Calculations on a Zn atom (bonded to 4 O; 2.59 Å from the defect) at interstitial H (charge -1; as a hydroxyl; nearest metals In at 2.5 Å, Zn at 2.5 Å, Zn at 2.6 Å, Zn at 2.6 Å and Zn at 2.7 Å) in amorphous In-Zn-O with In:Zn = 1:3 with LAK on r²SCAN geometries (remark: such values missed their lab check; a learned potential made the glass; it may ionize in a larger cell; metals trap two of the electrons, and in HSE06 such forms are almost never as stable as charge +1; includes a lasting rearrangement of the glass) yield a ⁶⁷Zn quadrupolar coupling constant C_Q of 19.0 MHz.
Calculations on a Zn atom (bonded to 4 O; 1.92 Å from the defect) at an O vacancy (charge +2; the missing O was bonded to 1 In and 3 Zn; nearest metals Zn at 1.9 Å, Zn at 2.3 Å, In at 2.3 Å, Zn at 2.6 Å and Zn at 2.9 Å) in amorphous In-Zn-O with In:Zn = 1:2 with HSE06 on r²SCAN geometries (remark: such values missed their lab check; a learned potential made the glass) yield a ⁶⁷Zn quadrupolar coupling constant C_Q of 27.2 MHz.
With LAK on r²SCAN geometries, we obtain for a Zn atom (bonded to 4 O; 3.15 Å from the defect) at interstitial H (charge -1; as H on metal; nearest metals Zn at 1.6 Å, Ga at 1.8 Å, Zn at 2.4 Å, Ga at 3.0 Å and Zn at 3.1 Å) in amorphous Ga-Zn-O with Ga:Zn = 1:1 (remark: such values missed their lab check; a learned potential made the glass; usually not the lowest form at this charge) a ⁶⁷Zn quadrupolar coupling constant C_Q of 21.0 MHz.
With HSE06 on r²SCAN geometries, we obtain for a Zn atom (bonded to 4 O; 2.69 Å from the defect) at interstitial H (charge -1; as a hydroxyl; nearest metals Zn at 2.5 Å, In at 2.6 Å, In at 2.6 Å, Zn at 2.7 Å and In at 2.9 Å) in amorphous In-Zn-O with In:Zn = 2:1 (remark: such values missed their lab check; a learned potential made the glass; it may ionize in a larger cell; metals trap two of the electrons, and in HSE06 such forms are almost never as stable as charge +1; includes a lasting rearrangement of the glass) a ⁶⁷Zn quadrupolar coupling constant C_Q of 23.0 MHz.
Calculations on a Zn atom (bonded to 3 O; to 4 O without the defect; 1.63 Å from the defect) at an O vacancy (charge 0; the missing O was bonded to 1 Ga and 3 Zn; nearest metals Zn at 1.5 Å, Zn at 1.6 Å, Zn at 1.6 Å, Ga at 2.6 Å and Zn at 3.2 Å) in amorphous Ga-Zn-O with Ga:Zn = 1:5 with LAK on r²SCAN geometries (remark: such values missed their lab check; a learned potential made the glass) yield a ⁶⁷Zn quadrupolar coupling constant C_Q of 20.2 MHz.
Calculations on a Zn atom (bonded to 4 O; 3.81 Å from the defect) at interstitial H (charge -1; as H on metal; nearest metals Zn at 1.6 Å, Zn at 1.7 Å, In at 3.1 Å, In at 3.4 Å and Zn at 3.4 Å) in amorphous In-Ga-Zn oxide (In:Ga:Zn = 5:1:6) with r2SCAN (remark: such values missed their lab check; a learned potential made the glass; usually not the lowest form at this charge; includes a lasting rearrangement of the glass) yield a ⁶⁷Zn quadrupolar coupling constant C_Q of -27.2 MHz and a quadrupole asymmetry parameter η of 0.58.
With HSE06 on r²SCAN geometries, we obtain for a Zn atom (with a share of the trapped electrons; neighbours O at 1.93, 1.94 and 2.15 Å; nearest metal In at 2.64 Å; 1.76 Å from the defect) at an O vacancy with one H 3.6 Å away (charge -1; as H on metal; the missing O was bonded to 2 In, 1 Ga and 1 Zn; the metals nearest to the vacant site are Zn at 1.8 Å, In at 1.8 Å, Zn at 2.5 Å, In at 2.7 Å and In at 3.5 Å) in amorphous In-Ga-Zn oxide (In:Ga:Zn = 4:1:1) (remark: such values missed their lab check; a learned potential made the glass; it may ionize in a larger cell; metals trap two of the electrons, and in HSE06 such forms are almost never as stable as charge +1) a ⁶⁷Zn quadrupolar coupling constant C_Q of 24.6 MHz and a quadrupole asymmetry parameter η of 0.32.
With LAK on r²SCAN geometries, we obtain for a Zn atom (with a share of the trapped electrons; neighbours O at 1.90, 1.97 and 2.03 Å; nearest metal Ga at 2.46 Å; 1.51 Å from the defect) at an O vacancy (charge 0; the missing O was bonded to 2 Ga and 1 Zn; nearest metals Zn at 1.5 Å, Ga at 1.6 Å, Ga at 1.8 Å, Ga at 3.1 Å and Ga at 3.3 Å) in amorphous Ga-Zn-O with Ga:Zn = 2:1 (remark: such values missed their lab check; a learned potential made the glass; the sign means little, as η is near 1) a ⁶⁷Zn quadrupolar coupling constant C_Q of 16.1 MHz and a quadrupole asymmetry parameter η of 0.93.
With r2SCAN, we obtain for a Zn atom (bonded to 4 O; 3.89 Å from the defect) at an O vacancy (charge 0; the missing O was bonded to 3 Ga; nearest metals Ga at 1.5 Å, Ga at 1.5 Å, Ga at 2.4 Å, Ga at 2.9 Å and Ga at 3.3 Å) in amorphous Ga-Zn-O with Ga:Zn = 5:1 (remark: such values missed their lab check; a learned potential made the glass) a ⁶⁷Zn quadrupolar coupling constant C_Q of 17.0 MHz and a quadrupole asymmetry parameter η of 0.20.
With LAK on r²SCAN geometries, we obtain for a Zn atom (bonded to 4 O; 3.81 Å from the defect) at an O vacancy (charge 0; the missing O was bonded to 4 Zn; nearest metals Zn at 1.6 Å, Zn at 1.7 Å, Zn at 1.8 Å, Zn at 1.8 Å and Ga at 3.5 Å) in a-In–Ga–Zn–O with cation ratio In:Ga:Zn = 1:1:4 (remark: such values missed their lab check; a learned potential made the glass) a ⁶⁷Zn quadrupolar coupling constant C_Q of -30.1 MHz.
With LAK on r²SCAN geometries, we obtain for a Zn atom (bonded to 4 O; to 5 O without the defect; 2.56 Å from the defect) at an O vacancy holding one H (charge +1; as H on metal; the missing O was bonded to 4 Zn; nearest metals Zn at 1.9 Å, Zn at 1.9 Å, Zn at 2.1 Å, Zn at 2.6 Å and Zn at 3.2 Å) in amorphous In-Zn-O with In:Zn = 1:5 (remark: such values missed their lab check; a learned potential made the glass) a ⁶⁷Zn quadrupolar coupling constant C_Q of 40.5 MHz.
With r2SCAN, we obtain for a Zn atom (bonded to 4 O; 3.90 Å from the defect) at an O vacancy (charge +2; the missing O was bonded to 4 Zn; nearest metals Zn at 2.1 Å, Zn at 2.6 Å, Zn at 2.8 Å, Zn at 2.9 Å and Ga at 3.5 Å) in amorphous In-Ga-Zn oxide (In:Ga:Zn = 1:3:6) (remark: such values missed their lab check; a learned potential made the glass) a ⁶⁷Zn quadrupolar coupling constant C_Q of 27.1 MHz and a quadrupole asymmetry parameter η of 0.35.